Calculated properties

- LaMg5Ba4 in P4/mmm, No. 123, (110) surface, t_film = 5.9 Å: PBEsol vacuum work function 2.69 eV
- Al3Zn2NiY3 in P-62m, No. 189, (10-10) surface, t_film = 18.0 Å: BLYP vacuum work function 2.07 eV
- NiCoTe4 in C2/m, No. 12, (010) surface, t_film = 7.7 Å: rMS-RPBEl vacuum work function 4.51 eV
- ZrHfN2 in C2/m, No. 12, (010) surface, t_film = 7.9 Å: PBEsol vacuum work function 3.90 eV
- ZrTiSi2 in Pmn21, (100) surface, 3.7 Å film: LDA vacuum work function 4.28 eV
- Zn4ZrHf, (100) surface slab, approximately 8 Å in thickness, {11-20}-oriented with respect to the parent hexagonal axes: r2SCAN vacuum work function 4.53 eV
- AlNiCoRu in I-4m2, No. 119, (100) surface, t_film = 5.4 Å: HSE06 (remark: doubtful) vacuum work function 4.27 eV
- Al5Ni2, (001) surface slab, t ≈ 10 Å, outermost Al atoms replaced with Ti: HSE06 vacuum work function 3.84 eV
- HgS in Pmmn, No. 59, (001) surface, t_film = 12.4 Å: EV93 vacuum work function 4.89 eV
- MgCuP in P63mc, (10-10) surface, 10.2 Å film: PBEsol vacuum work function 4.33 eV
- Bi2Sb4S4Te5, Sn substitutional on Bi (next to 2 S and 4 Te) in a sheet, on 1 of 4 sublattice sites: PBEsol vacuum work function 5.03 eV
- Sn6Fe4Y, (001) surface slab, thickness: approx. 9 Å, indexing: ordered cell, substitution: Ge for outermost Sn: PBEsol vacuum work function 4.81 eV